formula & symmetry & case & theory & remark & energy of formation [eV per atom] \\
\hline
Hf3S2Se2Te2 & C2/m, monoclinic & isolated sheet, 1 ML & rev-vdW-DF2 & - & -1.24 \\
Ga4Te2SeS & - & isolated sheet & PBEsol & - & -0.40 \\
MgZnAl4S8 & F-43m, cubic & - & LDA & - & -1.32 \\
Co2ZrSi2 & I4/mmm & - & PBEsol & - & -0.89 \\
ordered Hf0.5Zr0.5O2 & I41/a, tetragonal & - & RPBE & doubtful: it includes the strain energy of another functional's geometry & -3.25 \\
ordered Hf0.5Zr0.5As2 & Pmn21, orthorhombic & - & MACE-MPA-0 (machine-learned potential) & - & -0.78 \\
ScAl3N4 & Cm & - & PBEsol & - & -1.51 \\
Cs2SnGeCl6 & P4/mmm, tetragonal & - & PBE+D3 & - & -1.57 \\
GaSe (gallium selenide) & - & isolated sheet & PBE & doubtful: it includes the strain energy of another functional's geometry & -0.59 \\
AuCuSn2 & Imm2, orthorhombic & - & LDA & doubtful: it includes the strain energy of another functional's geometry & -0.15 \\
Ga2NAs & R3m, rhombohedral & - & PBEsol & - & -0.09 \\
NaLiTaNbO6 & R3 & - & SevenNet-0 (machine-learned potential) & - & -2.57 \\
ordered Sn0.25Ge0.75O2 & C2, monoclinic & - & r²SCAN & - & -1.67 \\
Na3PSe4 & P-421c & - & revPBE & - & -0.80 \\
AlGa2N3 & Imm2 & - & PBE+D3(BJ) & doubtful: it includes the strain energy of another functional's geometry & -0.86 \\
PtSnMoSe6 & R3 & - & rev-vdW-DF2 & - & -0.33 \\